Crystal & Symmetry & Theory & Co–P nearest-neighbor distance [angstrom] & Mg–P nearest-neighbor distance [angstrom] \\
\hline
Mg$_3$Co$_2$P$_2$ & Cmcm, no. 63 & r²SCAN & 2.19 & 2.62 \\